Computed values

4H-carborundum, Be replacing Si adjacent to Ga replacing Si (Be_Si–Ga_Si), 4H polytype, charge 0, spin 1/2, on the hexagonal site of Si and the hexagonal site of Si, about C1 symmetry, nucleus: C with 4 Si at 1.87 to 1.91 Å, 3.06 Å from the atom with the most spin by r2SCAN on HSE06 geometries (remark: not fully relaxed; probably depends on the cell's size) → N↑ − N↓ in the atom's Voronoi cell 0.051 electrons
m-hafnium(IV) oxide, Ba replacing Hf adjacent to Nb replacing Hf (Ba_Hf–Nb_Hf), charge -2, spin 1/2, about C1 symmetry, nucleus: Ba with 7 O at 2.37 to 2.59 Å, part of the defect, 3.34 Å from the atom with the most spin by r2SCAN on HSE06 geometries → N↑ − N↓ in the atom's Voronoi cell 0.000 electrons